Calculations on the (100) surface of orthorhombic PtSi in Pnma (8.5 Å film) with DFT (PBE) yield a WF of 4.9 eV. Experimentally, PtSi (Pnma) has a work function of 4.97 eV. Calculations on a sheet of TaSe2 with DFT-LDA (remark: doubtful) yield a mean density of states in a window of roughly ±0.4 eV centred on EF of 0.644 states/eV per atom. Calculations on a monoclinic TiWAl6(010) slab in C2/m (thickness t = 9.5 Å) with PW91 yield a WF of 4.1 eV. With DFT (PBE), we obtain for an O-on-N substitution in hexagonal HfZrN2 in P-6m2 (substitution level 1/18) an energy of substitution of -1.6 eV. Calculations on tetragonal Sr2ZrRuO6 in I4/m with MS2 (remark: doubtful: it includes the strain energy of another functional's geometry) yield a ΔEf of -2.8 eV atom⁻¹. Calculations on an orthorhombic Hf2NiCu(010) slab in Amm2 (thickness t = 9.7 Å) with DFT (PBEsol) yield a theoretical Eg of 0.0 eV. With DFT (PBE), we obtain for a hexagonal TiReSi(10-10) slab in P-62m (thickness t = 7.9 Å) a WF of 4.5 eV. Calculations on a neutral Nb interstitial in NbSeTe in P3m1 (36-atom cell) with PBE+D3(BJ) yield a max. displacement of host atoms of 0.178 Å. With SCAN, we obtain for orthorhombic CsCNO in Pnma a theoretical Eg of 5.0 eV. Calculations on monoclinic CoPt in P2/m with DFT (PBEsol) yield a minimum nearest-neighbour distance of 2.557 Å. With r2SCAN meta-GGA, we obtain for a neutral Ti vacancy (site 2 of 2) in trigonal WTi3N4 in P-3m1 (32-atom host supercell, chemical potentials taken from the elemental phases) (remark: doubtful: it includes the strain energy of another functional's geometry) a ΔEf of 2.8 eV. Calculations on a P-on-Sb substitution (next to 1 Al and 3 Ga) in trigonal GaAl2Sb3 in P3m1 (substitution level 1/12) with PET-OMat-S (machine-learned potential) yield an energy of substitution of -0.3 eV. Calculations on a sheet of In2Ga2Se3S with DFT (PBEsol) yield a ΔEf of -0.5 eV atom⁻¹. With PET-OMAD-S+D3(BJ) (machine-learned potential), we obtain for a trigonal InGaSb2(11-20) slab in P3m1 (thickness t = 4.5 Å) a surface formation energy of 0.6 J/m2. With WC, we obtain for monoclinic Sn4Si4C5Ge3 in Pm (remark: doubtful: it includes the strain energy of another functional's geometry) a ΔEf of 0.5 eV atom⁻¹. Calculations on the (101) surface of Zr2Ga in I4/mcm (10.5 Å film) with r2SCAN meta-GGA (remark: doubtful: it includes the strain energy of another functional's geometry) yield a surface formation energy of 1.8 J/m2.